Calculated properties

SevenNet-0 (machine-learned potential) predicts that willemite-II Si3N4 [I-43d] (-1.5% biaxial strain in the (111) plane, other dimensions held) has a strain energy of 9.126 meV per atom and an average of the two in-plane principal stresses (tension taken as positive) of -10.29 GPa. SevenNet-l3i5 (machine-learned potential) predicts that NiCuAl₃ [#156] has an E_f of -0.43 eV atom⁻¹.